Experimentally, LaGe (Pnma) has a band gap of 0 eV (metallic, no gap). We ran r²SCAN+rVV10 on LaGe (Cmcm, no. 63) and found that its calculated energy gap is 0.00 eV.